Compound & Symmetry & System & Theory & Remark & Result \\
\hline
cubic BAs & F-43m & interstitial Ta, charge +1 & HSE06 & from a small supercell, whose images affect the defect strongly & interatomic distance r between Ta and its 4th–6th closest As atoms 2.63 angstrom; Ta–As stretching force constant for the 4th to 6th nearest As atoms 8.7 eV/Å² \\
cubic GaAs & - & point defect Ta_Ga, neutral, 2 unpaired electrons & r²SCAN & - & distance between Ta and its 4 nearest As neighbours 2.52 angstrom; stretching force constant between tantalum and each of its 4 nearest arsenic atoms 9.2 eV/Å² \\
zinc-blende InAs & F4̄3m & point defect Ta_In, charge +2 & PBEsol & from a small supercell, whose images affect the defect strongly & distance between Ta and its 4 nearest As neighbours 2.49 angstrom \\